Calculated properties

Q: What does the study of doping limits (r2SCAN, against HSE06's band edges) give for CaO (calcium oxide)?
A: The p-type doping limit above the VBM is -0.06 eV and the upper limit of the Fermi level under n-type doping, measured down from the CBM is -0.31 eV.

Task: estimate the r2SCAN result for Mg₁₁CdSb₆N₁₈ in P1.
Answer: shear modulus 63 GPa and E 161 GPa

Q: What does r2SCAN give for ScRhZrRuTe₂ in P2₁/m?
A: The net magnetization is 0.0 Bohr magnetons per atom.

Q: What does r2SCAN give for a LaBiO₂Se(105) slab in I4₁/amd?
A: The surface energy is 0.7 J/m2.

Q: What does r2SCANh give for TlAg8Cu8Al15S32 in P-4?
A: The E_f is -0.9 eV/atom.

Task: estimate the r2SCAN, from the Fermi surface result for VMn₃Co₄ in Im-3m.
Answer: mean intraband plasma frequency 3.26 eV

Q: What does r2SCAN give for a ZnIn₂SnP₄(211) slab in I-42m?
A: The surface energy is 0.8 J/m2.

Task: estimate the r2SCAN+rVV10 result for Ag2MgSn2Cl8 in P-1.
Answer: V/N 24 Å³ per atom